First-principles data

With LDA, we obtain for an indium atom occupying a magnesium lattice site in orthorhombic Mg<sub>2</sub>GaSbN<sub>4</sub> (Pmn2<sub>1</sub>, orthorhombic) (1/8 substitution) a calculated maximum bandgap in the neighbourhood of the Fermi energy of 1.183 eV and a calculated HOMO-LUMO gap of 0.000 eV.
Calculations on the triclinic Au<sub>3</sub>Ge<sub>2</sub> (010) surface (P-1, triclinic) (slab thickness = 10.5 Å) with HSE06 yield a calculated bandgap energy of 0.0 eV.
Calculations on a two-dimensional crystal of rhombohedral NbS<sub>2</sub>H (R3m, rhombohedral) (layer number N = 1) with LDA yield a VBM depth below vacuum of 6.9 eV.
With LC-ωPBE, we obtain for monoclinic NaZr<sub>2</sub>VF<sub>11</sub> (C2/m, monoclinic) a calculated HOMO-LUMO gap of 9.030 eV and a largest local magnetic moment (spin contribution) of 2.440 μ_B.
Calculations on the orthorhombic RuIn<sub>3</sub> (100) surface (Pnma, orthorhombic) (slab thickness = 7.3 Å) with HISS (remark: doubtful) yield a WF of 4.1 eV.
With r²SCAN+D4, we obtain for the (010) surface of Ag2AsSe3 (Imm2) (18.0 Å film) (remark: doubtful) a WF of 5.4 eV.
With PET-MAD-S 1.6 (machine-learned potential), we obtain for a barium atom occupying a lanthanum lattice site in tetragonal LaNiGa<sub>3</sub> (I4mm, tetragonal) (1/5 substitution) a substitution energy of 1.3 eV.
With PBEsol+D3(BJ), we obtain for the monoclinic NaPSe<sub>3</sub> (010) surface (C2/m, monoclinic) (slab thickness = 7.7 Å) a VBM depth below vacuum of 4.4 eV.
Calculations on a thin (010)-oriented layer of CaNiAl (ca. 8 Å thick, in the ordered crystal's own setting, outermost Ni sites occupied by Co) with r2SCAN (remark: doubtful: the result may owe much to the strain of another method's geometry) yield a WF of 2.9 eV.
With PBEsol, we obtain for tetragonal LaNiSb<sub>2</sub> (P4/nmm, tetragonal) a density of states N(E) averaged over approximately E<sub>F</sub> ± 0.4 eV of 0.629 states/eV per atom.
With PBEsol, we obtain for triclinic Al<sub>4</sub>GaN<sub>3</sub>As<sub>2</sub> (P1, triclinic) a Ga<sub>5</sub>N<sub>3</sub>As<sub>2</sub>–Al<sub>5</sub>N<sub>3</sub>As<sub>2</sub> mixing energy (C2 endmembers as reference) of 19.09 meV atom⁻¹ and a harmonic average of the effective mass of holes over crystal directions of 1.430 m₀.
Calculations on a (11-20) film of BaMoF6 (about 11 Å thick (on the ordered crystal's own axes), with Br for the outermost F) with HSE06 yield a largest local magnetic moment (spin contribution) of 1.740 μ_B.
With r2SCAN, we obtain for a lanthanum atom occupying an yttrium lattice site (next to 3 Ca, 12 Mg and 1 Y) in trigonal CaMg<sub>8</sub>Y<sub>3</sub> (P3m1, trigonal) (1/9 substitution) a cell parameter a of 6.104 Å, a cell length c of 9.950 Å, a mean dopant-site bond length (CN = 16) of 3.650 Å and an atomic volume change ΔΩ/Ω<sub>0</sub> of 0.776 %.
With PBEsol, we obtain for a neutral hydrogen interstitial in trigonal Hf<sub>3</sub>PdNiAuAl<sub>3</sub> (P3, trigonal) (27 atoms per supercell) a density of states N(E) averaged over approximately E<sub>F</sub> ± 0.4 eV of 0.485 states/eV per atom.
Calculations on orthorhombic YMnFeGe<sub>2</sub> (F222, orthorhombic) with LDA yield a density of states N(E) averaged over approximately E<sub>F</sub> ± 0.4 eV of 0.736 states/eV per atom, a spin polarization around the Fermi energy of -27.92 % and a largest local magnetic moment (spin contribution) of 2.136 μ_B.
With LDA, we obtain for an aluminum atom occupying a germanium lattice site in orthorhombic TiCoGe (Pnma, orthorhombic) (1/8 substitution) a density of states N(E) averaged over approximately E<sub>F</sub> ± 0.4 eV of 0.759 states/eV per atom.